Simulation summary

AgRhCl4 (C2/m) was studied in r2SCAN+rVV10, where its hole density-of-states effective mass equals 2.6 mₑ, its hole effective density of states (Nv) at 300 K equals 1.1e+20 per cm³ and its VB1–VB2 splitting equals 0.66 eV.
Within r2SCAN+rVV10, SnN2I2 (C2/m, No. 12) is found to have a hole density-of-states effective mass of 7.1 mₑ, a hole effective density of states (Nv) at 300 K of 4.8e+20 per cm³ and a VB1–VB2 splitting of 1.11 eV.
C16H12CdN2O8 (P2/c, No. 13) was studied in r2SCAN+rVV10, where its hole density-of-states effective mass equals 18 mₑ, its hole effective density of states (Nv) at 300 K equals 1.9e+21 per cm³ and its VB1–VB2 splitting equals 0.00 eV.
Within r2SCAN+rVV10, C2H5IN6PbS (P21/c) is found to have a hole density-of-states effective mass of 3.2 mₑ, a hole effective density of states (Nv) at 300 K of 1.4e+20 per cm³ and a VB1–VB2 splitting of 0.01 eV.
Within r2SCAN+rVV10, ScSbS3 (P21/m) is found to have a hole density-of-states effective mass of 0.73 mₑ, a hole effective density of states (Nv) at 300 K of 1.6e+19 per cm³ and a VB1–VB2 splitting of 0.75 eV.
Within r2SCAN+rVV10, SnS (tin(II) sulfide) (P-1, No. 2) is found to have a hole density-of-states effective mass of 0.53 mₑ, a hole effective density of states (Nv) at 300 K of 9.8e+18 per cm³ and a VB1–VB2 splitting of 0.63 eV.
Within r2SCAN+rVV10, Ba(O2)F3 (P-1) is found to have a hole density-of-states effective mass of 16 mₑ, a hole effective density of states (Nv) at 300 K of 1.6e+21 per cm³ and a VB1–VB2 splitting in the spin channel of the VBM of 0.00 eV.
Within r2SCAN+rVV10, KIn2TaCl8 (P-1) is found to have a hole density-of-states effective mass of 1.1 mₑ, a hole effective density of states (Nv) at 300 K of 2.8e+19 per cm³ and a VB1–VB2 splitting of 0.80 eV.
Ni2(TeO3)Cl2 (P21/m, No. 11) was studied in r2SCAN+U+rVV10, where its hole density-of-states effective mass equals 3.0 mₑ, its hole effective density of states (Nv) at 300 K equals 1.3e+20 per cm³ and its VB1–VB2 splitting in the spin channel of the VBM equals 0.00 eV.
Within r2SCAN+U+rVV10, FeF4 (P21/c) is found to have a hole density-of-states effective mass of 11 mₑ, a hole effective density of states (Nv) at 300 K of 8.6e+20 per cm³ and a VB1–VB2 splitting in the spin channel of the VBM of 0.00 eV.
Within r2SCAN+rVV10, C10H20CaN2O8S2 (P-1, No. 2) is found to have a hole density-of-states effective mass of 13 mₑ, a hole effective density of states (Nv) at 300 K of 1.2e+21 per cm³ and a VB1–VB2 splitting of 0.09 eV.
Within r2SCAN+rVV10, GdO(IO3) (Pca21, No. 29) is found to have a hole density-of-states effective mass of 5.1 mₑ, a hole effective density of states (Nv) at 300 K of 2.9e+20 per cm³ and a VB1–VB2 splitting in the spin channel of the VBM of 0.00 eV.
Within r2SCAN+rVV10, GaHTe (Cm, No. 8) is found to have a hole density-of-states effective mass of 3.1 mₑ, a hole effective density of states (Nv) at 300 K of 1.4e+20 per cm³ and a VB1–VB2 splitting of 0.27 eV.
SrSe2F10 (C2/c, No. 15) was studied in r2SCAN+rVV10, where its hole density-of-states effective mass equals 8.0 mₑ, its hole effective density of states (Nv) at 300 K equals 5.6e+20 per cm³ and its VB1–VB2 splitting equals 0.00 eV.
Within r2SCAN+rVV10, MoO2IBr (Cc) is found to have a hole density-of-states effective mass of 3.3 mₑ, a hole effective density of states (Nv) at 300 K of 1.5e+20 per cm³ and a VB1–VB2 splitting of 0.20 eV.
Within r2SCAN+rVV10, LuSeI (Pmmn) is found to have a hole density-of-states effective mass of 0.81 mₑ, a hole effective density of states (Nv) at 300 K of 1.8e+19 per cm³ and a VB1–VB2 splitting of 0.04 eV.